{"compound": "conversion of adsorbed Rh(acac)(CO)₂ into Rh(CH₃C(O)CHC(CH₂)O)(CO)₂* and H* on Rh(111) pre-covered with 7.6 CO species nm⁻²", "system": "1.57 nm² cell, acac: acetylacetonate", "method": "optB88-vdW//rev-vdW-DF2", "remark": "the same calculation in rev-vdW-DF2 missed its lab check on clean surfaces' barriers; the barrier may be far too high, as the path may not begin at the reactant's lowest pose", "forward activation barrier from the adsorbed reactant [eV]": 1.10, "apparent activation energy relative to the gas-phase reactant [eV]": -1.44, "E_TS(covered) − E_TS(clean), both relative to the gas phase [eV]": 1.40}
{"compound": "zinc-blende GaAs", "system": "tungsten interstitial (Wᵢ), charge +3, spin 3/2, about Td symmetry, nucleus: W with 4 Ga at 2.69 to 2.70 Å and 6 As at 2.80 to 2.81 Å, part of the defect and with the most spin", "method": "PBEsol on HSE06 geometries", "remark": "transition-metal guests' couplings missed their lab check; the orbital term is left out, and may be large; the isotropic part lacks core polarization", "b(¹⁸³W) (hyperfine tensor with A∥ = a + 2b) [MHz]": 0.00}
{"compound": "pristine Ir(111)", "system": "band of the Ir-C stretch of CH3 bonded to Ir (one mode per cell) at the reacting site after the step GaMe3 → GaMe2* + Me*, 1.0 nm² cell", "method": "rev-vdW-DF2", "remark": "the product may have lower forms", "mean bond distance of the stretching bonds [Å]": 2.129}
{"compound": "clean (100)-oriented TiN surface", "system": "intact adsorbed ZnMe2, coverage 0.86 per nm²", "method": "r²SCAN on r²SCAN+rVV10 geometries", "Φ (with adsorbate) [eV]": 3.00}
{"compound": "zircon-type HfSiO₄", "system": "lanthanum-hydrogen pair (La_Hf–Hᵢ), charge -1, spin 1/2, about C1 symmetry, nucleus: O with 1 Si at 1.64 Å and 2 Hf at 2.12 to 2.20 Å, 2.14 Å from the atom with the most spin", "method": "r²SCAN on HSE06 geometries", "remark": "this charge is never the stable one; in a test radical the isotropic part was over 25% off the all-electron value", "¹⁷O hyperfine coupling (A_xx + A_yy + A_zz)/3 [MHz]": -28.0, "A_dip(¹⁷O) (A∥ = A_iso + 2A_dip) [MHz]": -8.37}
{"compound": "amorphous GaZnO_x (Ga/Zn = 5/1)", "system": "Ga atom (with a share of the trapped electrons; neighbours O at 1.94, 1.96 and 1.98 Å; nearest metal Ga at 2.87 Å; 1.65 Å from the defect) at an O vacancy (charge 0; the missing O was bonded to 3 Ga; nearest metals Ga at 1.6 Å, Ga at 1.7 Å, Ga at 2.1 Å, Zn at 2.8 Å and Ga at 3.0 Å)", "method": "r2SCAN meta-GGA", "remark": "a learned potential made the glass", "change in atomic-sphere s occupancy Δn_s (same atom, with the defect minus without)": 0.24}
{"compound": "wurtzite GaN", "system": "iron-lithium pair (Fe_Ga–Li_Ga), charge -1, spin 3, about Cs symmetry, nucleus: N with 3 Ga at 1.94 to 1.95 Å, 3.31 Å from the atom with the most spin", "method": "HSE06 hybrid DFT", "remark": "a state with opposed spins is lower; not HSE06's ground state", "¹⁴N isotropic hyperfine coupling constant [MHz]": 4.79, "axial part b of the ¹⁴N hyperfine interaction (A∥ = a_iso + 2b) [MHz]": 6.07, "¹⁴N quadrupole coupling constant e²qQ/h [MHz]": 4.36, "EFG asymmetry parameter η": 0.02, "integrated spin magnetization in the atom's Voronoi volume [electrons]": 0.794, "atomic s spin population ρ_s (PAW sphere) [electrons]": 0.020}
{"compound": "isolated Ne atom on unsupported monolayer MoTe₂ (1H phase) with one upper-surface Te vacancy", "method": "r²SCAN+rVV10", "remark": "r2SCAN+rVV10 missed its lab check on the few such cases measured", "E_ads in the upper-side physisorption well (negative = bound) [eV]": -0.088}
{"compound": "gas-phase reaction NiCl₂ + CH₃C(O)OH → Ni(CH₃C(O)O)Cl + HCl", "method": "ωB97M-V//ωB97X-D3(BJ)", "remark": "this method missed its lab check on activation energies; the saddle lies below the separated products", "enthalpy of activation at 298 K (triplet pathway, from separated reactants) [kJ mol⁻¹]": -35.9}
{"compound": "amorphous GaZnO_x (Ga/Zn = 2/1)", "system": "O atom (bonded to 2 Ga; 2.51 Å from the defect) at interstitial H (charge -1; as H on metal; nearest metals Ga at 1.6 Å, Ga at 2.5 Å, Ga at 2.9 Å, Ga at 3.0 Å and Ga at 3.2 Å)", "method": "HSE06 on r²SCAN geometries", "remark": "such values missed their lab check; a learned potential made the glass; usually not the lowest form at this charge", "¹⁷O quadrupole coupling constant (C_Q) [MHz]": -5.60}
{"compound": "W(110), with half a layer of O in threefold hollows (2×1)", "system": "C atom (in CH3; bonded to 3 H, and to 3 W of the surface) of the adsorbed product of the step InMe3 → InMe2* + Me*, coverage 0.88 per nm²", "method": "PBEsol ΔSCF on r²SCAN+rVV10 geometries", "remark": "its lab check passed, but had no case like this; the product may have lower forms", "C 1s core-level binding energy relative to E_F (calibrated against one experimental peak) [eV]": 284.07}
{"compound": "amorphous InGaO_x (In/Ga = 1/5)", "system": "In atom (bonded to 6 O at 2.09 to 2.52 Å), defect-free, quenched sample 5", "method": "HSE06 on r²SCAN geometries", "remark": "such values missed their lab check, which had only other elements; a learned potential made the glass", "¹¹⁵In nuclear quadrupole coupling constant (C_Q) [MHz]": 254}